{"formula": "RbKGa2H8", "sg": "R-3", "xc": "r2SCAN", "electrons per atom (filled shells, Rb 4p)": 6.0, "band centre from the valence band top (filled shells, Rb 4p) [eV]": -8.83, "electrons per atom (filled shells, K 3p)": 6.0, "band centre from the valence band top (filled shells, K 3p) [eV]": -11.84, "electrons per atom (filled shells, Ga 4s)": 0.9, "band centre from the valence band top (filled shells, Ga 4s) [eV]": -5.17}
{"formula": "SrPu2S4", "sg": "Cmcm, No. 63", "xc": "HSE06", "theoretical least direct gap [eV]": 1.74}
{"formula": "CuPt2S4", "sg": "P2/m, No. 10", "xc": "r2SCAN", "hole mass (at 27° from c) [m_e]": 0.38, "hole mass (along b) [m_e]": 1.4, "hole mass (at 27° from the normal to the bc plane) [m_e]": 1.9}
{"formula": "Ca2AuP", "sg": "R-3m, No. 166", "xc": "r²SCAN+rVV10", "hole mass (in the ab plane) [m_e]": 2.8, "hole mass (along c) [m_e]": 1.7}